hexagonal titanium silicon carbide (P6_3/mmc, #194), Cd on the Ti site (CdTi), energetically preferred site among the inequivalent ones; RPBE on r2SCAN geometries (remark: not checked against measurements); dissolution energy of Cd with elemental bulk Cd and Ti as reference states 4.46 eV
wurtzite gallium nitride (P6_3mc, #186), Fe on the Ga site neighboring B on the Ga site (FeGa–BGa), charge 0, spin 5/2, about C1 symmetry, nucleus: B with 4 N at 1.65 to 1.68 Å, part of the defect, 3.12 Å from the atom with the most spin; r2SCAN on HSE06 geometries (remark: in a test radical the isotropic part was over 25% off the all-electron value); isotropic hyperfine parameter a for ¹¹B 1.16 MHz; ¹¹B anisotropic hyperfine constant b (A∥ = a + 2b) 0.83 MHz
the reaction Cu(Me-amd)* → Cu* + Me-amd* on Al-terminated θ-CuAl2(001) precovered with 6.2 C2H5 per nm², 1.46 nm² cell, Me-amd: N,N'-dimethylacetamidinate; harmonic transition-state theory on RPBE//rev-vdW-DF2 (remark: the surface itself rearranges; the layer rearranges into a higher form than its reference, and a lower one may exist; the layer has a lower arrangement that the search missed; the barrier may be far too high, as the path may not begin at the reactant's lowest pose; the saddle has no imaginary mode on a rigid slab; may be too fast, as any rise to the separated fragments isn't counted; the reactant is unbound in this method, so this means little); log10 of the forward rate constant in s⁻¹ at 200 °C 6.3; log10 of the forward rate constant in s⁻¹ at 300 °C 7.2; log10 of the forward rate constant in s⁻¹ at 400 °C 7.8
magnesium aluminate spinel, K on the Mg site (KMg), Δμ_i = 0 for all elements, relative to the elemental phases; r2SCAN with HSE06 band edges (remark: not converged with the cell's size; not checked against measurements); formation energy ΔE_f with the Fermi level at the center of the bandgap 5.88 eV; stable charge state q at midgap E_F -1 e
atomic I adsorbed on Si-terminated IrSi(011) (axes b < a < c) precovered with 4.4 PF3 per nm², 1.57 nm² cell; RPBE//rev-vdW-DF2 (remark: the same calculation in rev-vdW-DF2 missed its lab check on clean surfaces); adsorption energy ΔE_ads (exothermic negative) -1.27 eV; change in adsorption energy relative to the clean surface (positive = weaker binding) 0.87 eV
formation of N(CH3)2* and NH2* from (CH3)2NNH2* on molybdenum (110) precovered with CH2CHCH2 at an areal density of 2.7 × 10¹⁴ cm⁻², A = 1.12 nm²; harmonic transition-state theory on RPBE//rev-vdW-DF2 (remark: the layer rearranges into a higher form than its reference, and a lower one may exist; any barrier to entering the layer is left out; may be too fast, as any rise to the separated fragments isn't counted); common logarithm of the reaction probability per surface collision from the gas phase at 300 °C, layer blocking not included -10.6
hexagonal titanium (P6_3/mmc, #194), Fe substitutional (FeTi); r2SCAN (remark: not checked against measurements); solution energy of Fe relative to bulk Fe 0.48 eV
diamond-cubic germanium, N substitutional neighboring an In substitutional (NGe–InGe), at the measured lattice, charge -1, spin 1/2, about C3v symmetry, nucleus: N with 3 Ge at 2.05 to 2.06 Å and 1 In at 2.32 Å, part of the defect, 2.05 Å from the atom with the most spin; r2SCAN on HSE06 geometries (remark: the cell is far too small for this state; sensitive to the k-mesh); e²Qq/h (¹⁴N) -1.86 MHz; integrated spin magnetization in the atom's Voronoi volume 0.060 electrons
third transition state in the aqueous cleavage of the Si-N bond of SiF2-NH in the ring SiF2NH(SiH2NH)3 (a cluster model of silicon nitride) by acid hydrolysis with H3O⁺, 3 further explicit waters, etchant at 1 mol/L, associative path; at this point: Si-N breaks; ωB97M-V/SMD//B3LYP-D4; Si(central)–N(leaving) Wiberg index 0.20; IAO charge on the central Si atom 1.96 e; IAO partial charge of the leaving nitrogen atom -0.99 e
aqueous-phase reaction of OH⁻ and N(CH3)4⁺ with the silicon cluster model Si(SiH3)3-SiH3 that breaks the Si–Si bond, 3 extra explicit H2O, [preassociated etchant] = 1 M, associative mechanism; ωB97M-V/C-PCM//B3LYP-D4 (remark: this method missed its lab check); ΔG‡(25 °C, largest rise from reactants or any earlier minimum) 54.9 kJ/mol; decadic logarithm of the Eyring–Polanyi rate per bond in s⁻¹ at 25 °C with the pre-formed etchant complex at 1 mol dm⁻³ 3.2
heavily iodine-doped ZnTe (F-43m, 1.1×10²¹ dopant atoms/cm³ on 6.25% of the tellurium sites), without spin-orbit coupling, r2SCAN+rVV10 cell size and shape kept as before doping, periodically spaced neutral dopants; r2SCAN (remark: not checked against measurements); free-electron count per dopant 1
attack of aqueous HF on Si(SiH3)3–H (molecular model of Si) with Si–H bond rupture, explicit solvation by 4 further H2O, 1 mol dm⁻³ etchant, direct mechanism involving no adduct, as an alternative to the lowest route found; ωB97M-V/C-PCM//B3LYP-D4 (remark: this method missed its lab check); ΔG‡(25 °C, largest rise from reactants or any earlier minimum) 110.9 kJ/mol
hydroxyl-terminated hexagonal La2O3(0001) with a surface OH density of 10.0 nm⁻², C atom (in C2H5Al; bonded to 2 H, C and Al) of the adsorbed product of the step O-H* + O-AlEt2* → (O)2AlEt* + C2H6 (earlier: AlEt3 monomer binds at O-H and loses Et as C2H6), θ = 0.83 nm⁻²; r2SCAN ΔSCF on r2SCAN+rVV10 geometries (remark: not checked against measurements; one of several forms of this termination; the surface is metastable, as it has a lower form; the product may have lower forms; a little less sure, as it converged slowly); C 1s CLS (ref. C bonded to 2 H, C and Al in AlEt3 gas) -2.09 eV; final-state (screening) contribution to the C 1s core-level shift relative to C bonded to 2 H, C and Al in gaseous AlEt3 -0.80 eV
monoclinic hafnium oxide (P2_1/c, #14), Ti on the Hf site neighboring Mg on the Hf site (TiHf–MgHf), charge -1, spin 1/2, about C1 symmetry, nucleus: Mg with 6 O at 2.09 to 2.28 Å, part of the defect, 2.16 Å from the atom with the most spin; PBEsol on HSE06 geometries (remark: this charge is never the stable one); ²⁵Mg quadrupolar coupling constant C_Q -5.23 MHz; integrated spin magnetization in the atom's Voronoi volume -0.003 electrons
amorphous In-Ga-Zn-O (In:Ga:Zn = 3:1:1), O atom (bonded to 2 In, 1 Ga and 1 Zn; 2.32 Å from the defect) at interstitial H (charge +1; as a hydroxyl; nearest metals In at 2.6 Å, In at 2.6 Å, In at 2.6 Å, Ga at 2.7 Å and In at 2.8 Å); r2SCAN (remark: not checked against measurements; a learned potential made the glass; includes a lasting rearrangement of the glass; without the cell's charged background, about 0.2 eV higher per unit of positive charge; with the core hole its sign may differ); O 1s binding energy shift in the initial-state approximation, relative to the O mean in the pristine film -0.16 eV; O 1s binding energy shift without final-state effects, relative to the same atom in the absence of the defect -0.10 eV
CH2CNH* → CH2CN* + H* on Hf/N-terminated HfN(100); rev-vdW-DF2 (remark: this method missed its lab check); intrinsic activation energy of the surface step, from the adsorbed reactant 1.12 eV; TS energy vs. gas-phase reactant -1.40 eV